DFT results

Compound, Space group, Case, Functional, Remark, Result
K2TlLi3I3Br3, Cm, -, rev-vdW-DF2, -, hole mass (harmonic mean over directions) 0.916 m_e
SnGeSSe3, Pm, -, r2SCAN+D3(BJ), -, hole mass (harmonic mean over directions) 0.545 m_e
Mg6Al2ScGaO12, Pm, -, r²SCAN, doubtful, hole mass (harmonic mean over directions) 3.617 m_e
Al4In4Sb7As, Fmm2, -, GGA-PBEsol, -, hole mass (harmonic mean over directions) 0.079 m_e; energy of mixing from In8Sb7As and Al8Sb7As in the Fmm2 structure 7.777 meV/atom
Sc3In2AlN6, P2/m, -, r²SCAN, -, hole mass (harmonic mean over directions) 0.341 m_e; energy of mixing from Sc5AlN6 and In5AlN6 in the P2/m structure 29.19 meV/atom
Na2Zn3Te4, P-43m, -, WC, -, hole mass (harmonic mean over directions) 0.240 m_e
Sn6MgZnO8, P1, -, r²SCAN, -, hole mass (harmonic mean over directions) 1.038 m_e; energy of mixing from Sn3ZnO4 and Sn3MgO4 in the P-1 structure -0.413 meV/atom
TiPt2S2Se4, Cm, "ultrathin sheet, 2 layers thick", rev-vdW-DF2, -, hole mass (harmonic mean over directions) 0.308 m_e
hexagonal LiO, P63/mmc, -, GGA-PBE, -, hole mass (harmonic mean over directions) 3.065 m_e
hexagonal CdH2O2, -, "ultrathin sheet, 1 layer thick", r²SCAN, doubtful, hole mass (harmonic mean over directions) 1.289 m_e
2H-SnS2, P-3m1, "sheet, 1 layer", LDA (VWN), -, hole mass (harmonic mean over directions) 0.444 m_e
HfGeZrTiO8, P2, -, GGA-PBEsol, doubtful, hole mass (harmonic mean over directions) 2.623 m_e
Cu3In2AlO6, C2/m, -, GGA-PBE, doubtful, hole mass (harmonic mean over directions) 6.438 m_e
magnesium thioaluminate, R-3m, "ultrathin sheet, 2 layers thick", r2SCAN+D4, -, hole mass (harmonic mean over directions) 0.678 m_e
Pb2Ge6S3Se5, -, ultrathin sheet, GGA-PBEsol, -, hole mass (harmonic mean over directions) 0.297 m_e
Bi2Sb2Se3STe2, Pm, -, PBE+D3(BJ), -, hole mass (harmonic mean over directions) 0.178 m_e; energy of mixing from BiSbSe2Te and BiSbS2Te in the P2/m structure 0.983 meV/atom
Al5In3O12, P1, -, GGA-PBEsol, doubtful, hole mass (harmonic mean over directions) 4.180 m_e
AlIn2Ga2Sb5, P1, -, PBE+D3(BJ), doubtful: the gap is so narrow that the bands may be inverted, hole mass (harmonic mean over directions) 0.043 m_e
CdSnI2Br2, C2/m, -, GLLB-SC, -, hole mass (harmonic mean over directions) 1.038 m_e
Y3Sc2InN6, Cm, -, GGA-PBE, -, hole mass (harmonic mean over directions) 0.583 m_e; energy of mixing from Sc5InN6 and Y5InN6 in the C2/m structure 38.85 meV/atom
lithium carbonate, C2/m, -, GGA-PBE, doubtful, hole mass (harmonic mean over directions) 2.590 m_e
La3YAl4O12, Im-3m, -, BLYP, doubtful, hole mass (harmonic mean over directions) 0.925 m_e
α-tin monoselenide, -, "ultrathin sheet, 2 layers thick", rev-vdW-DF2, doubtful, hole mass (harmonic mean over directions) 0.191 m_e
B12AsP, R3m, -, GGA-PBEsol, doubtful, hole mass (harmonic mean over directions) 0.732 m_e
cesium hexachloropalladate(IV), Fm-3m, -, DFT-LDA, doubtful, hole mass (harmonic mean over directions) 1.482 m_e
InAlO3, Cm, -, PBE+D3(BJ), doubtful, hole mass (harmonic mean over directions) 2.744 m_e
Cs2Pb2Br3Cl3, Fmmm, -, GGA-PBEsol, -, hole mass (harmonic mean over directions) 0.148 m_e
Hf3ZrSe5S3, -, sheet, r²SCAN, -, hole mass (harmonic mean over directions) 0.212 m_e; energy of mixing from Hf3ZrS8 and Hf3ZrSe8 as such sheets 0.494 meV/atom
ZrPI, P3m1, -, PBE+D3(BJ), -, hole mass (harmonic mean over directions) 1.063 m_e; shear modulus (Hill average) 24.40 GPa; Young's modulus (Hill average) 58.81 GPa; elastic constant C11 95.34 GPa; elastic constant C12 20.95 GPa
Ca2PbTiO6, I4/m, -, LDA+U, doubtful, hole mass (harmonic mean over directions) 2.260 m_e
Sc3In3Y2N8, Pm, -, mBJ, doubtful, hole mass (harmonic mean over directions) 0.606 m_e
Li2TaNbO6, R-3, -, WC, -, hole mass (harmonic mean over directions) 1.821 m_e